| Crystal | System | Method | Remark | Result |
|---|---|---|---|---|
| regular Si-O bond near the interface of SiO2 on Si0.5Ge0.5(001) strained to Si | 0.8 Å into the amorphous SiO2 from interface 1, total charge 0, reaction: Si-O + H2 → Si-H + H-O | r2SCAN+rVV10 | one path at one site in one model; not checked against measurements | ΔE‡ (forward) 3.06 eV; reverse barrier 0.70 eV; ΔE_rxn 2.36 eV |
| •Ga≡N3 defect near the interface of SiO2 on polar-face GaN | 0.7 Å into the GaN from interface 1, the Ga face, (0001), of GaN against SiO2, total charge 0, reaction: among the atoms of Ga-H + NH3, a step that breaks Ga-H and N-H and forms Ga-N and H-H | RPBE | one path at one site in one model; a more direct path may be much lower; not checked against measurements | ΔE‡ (forward) 1.57 eV; reverse barrier 0.39 eV |
| SiO2/Si0.75Ge0.25(001) interface with the Si0.75Ge0.25 strained to Si | Si dangling bond (backed by two Si and one Ge, a model of the Pb1 centre) near the interface, 1.0 Å into the Si0.75Ge0.25 from interface 1, total charge 0, reaction: Si• + H2S → Si-SH + H | r2SCAN+rVV10 | one path at one site in one model; an end point may not be fully relaxed; not checked against measurements | ΔE‡ (forward) 1.71 eV |
| a-Al2O3/a-SiO2 interface with a nearby oxygen vacancy | 6.1 Å into the amorphous SiO2 from interface 1, total charge 0, reaction: among the atoms of Si-Si + HF, a step that breaks F-H and forms Si-H and Si-F | HISS | one path at one site in one model; a more direct path may be much lower; may include a change elsewhere in the stack; the reactants have a lower arrangement; not checked against measurements | ΔE‡ (forward) 0.05 eV |
| Ge dangling bond with two Ge and one Si back-bond near the SiO2/Si0.25Ge0.75(001) interface, the Si0.25Ge0.75 relaxed | 0.5 Å into the Si0.25Ge0.75 from interface 2, total charge 0, reaction: Ge• + NH3 → Ge-NH2 + H | LC-ωPBE | one path at one site in one model; the bonds that change differ from those named; the released atom ends up bonded, not free; an end point may not be fully relaxed; the reactants have a lower arrangement; not checked against measurements | ΔE‡ (forward) 0.81 eV; ΔE_rxn 0.07 eV |
| carbon dangling bond with three silicon back bonds near the interface between SiO2 and the polar surfaces of 4H-SiC | 0.8 Å into the 4H-SiC from interface 2, the C face, (000-1), of 4H-SiC against SiO2, total charge 0, reaction: C• + H2S → C-SH + H | r2SCAN | one path at one site in one model; the bonds that change differ from those named; not checked against measurements | ΔE‡ (forward) 2.32 eV |
| an O vacancy near the interface of Al2O3 on cation-terminated In0.5Ga0.5As(001) | 2.0 Å into the amorphous Al2O3 from interface 1, the upper cation-terminated (001) face of In0.5Ga0.5As against Al2O3, total charge 0, reaction: the O vacancy + H2 → 2 H on its cations | HISS | one path at one site in one model; not checked against measurements | ΔE‡ (forward) 0.70 eV; reverse barrier 2.08 eV; ΔE_rxn -1.38 eV |
| near-interface V_O at Si(001)/SiO2, interface model 3 | 0.1 Å into the amorphous SiO2 from interface 1, total charge +1, reaction: Si-H-Si → Si-Si + H on a nearby anion | HSE06 | one path at one site in one model; more than one step, with one saddle converged; not checked against measurements | ΔE‡ (forward) 1.86 eV; reverse barrier 1.18 eV |
| an N dangling bond (backed by two Si and one Al) near the interface of Si3N4 on the polar faces of Al0.25Ga0.75N | 1.2 Å into the amorphous Si3N4 from interface 1, the metal face, (0001), of Al0.25Ga0.75N against Si3N4, total charge 0, reaction: N-H → bare N + H on a nearby anion | HSE06 | one path at one site in one model; not checked against measurements | ΔE‡ (forward) 0.78 eV; reverse barrier 0.83 eV; ΔE_rxn -0.05 eV |
| unsaturated bond on a Si atom bonded to three other Si atoms, close to the interface of HfO2 on Si(001) | 0.7 Å into the Si from interface 2, the lower (001) face of Si against HfO2, total charge 0, reaction: Si-Cl + H2O → Si-OH + HCl | r2SCAN+rVV10 | one path at one site in one model; an end point may not be fully relaxed; the climb out of an intermediate well exceeds this barrier; more than one step, with one saddle converged; not checked against measurements | ΔE‡ (forward) 0.92 eV |
| Si dangling bond (backed by one Ge, one O and one Si) near the interface of HfO2/SiO2 on Si0.5Ge0.5(001) strained to Si | 0.7 Å into the Si0.5Ge0.5 from interface 1, the upper (001) face of Si0.5Ge0.5 against SiO2, total charge 0, reaction: among the atoms of Si• + H2S, a step that breaks Ge-Si, Hf-S and S-H and forms Si-H and Si-S | HSE06 | one path at one site in one model; a more direct path may be much lower; not checked against measurements | ΔE‡ (forward) 1.96 eV; reverse barrier 1.84 eV |